Calculations on the open step along [11-2] on the (111) surface of Ni (Fm-3m) (unreconstructed, one layer high, from the vicinal (354) surface with terraces 9.8 Å wide, for the Ni atom with 8 neighbours within 2.94 Å) with DFT-PBEsol yield an outward displacement from the bulk site (normal to the vicinal surface) of -0.08 Å, a mean change in its bond lengths from the bulk of -1.2 %, a centre of its occupied d states (relative to the Fermi level) of -1.77 eV and an atomic magnetic moment of 0.72 μB.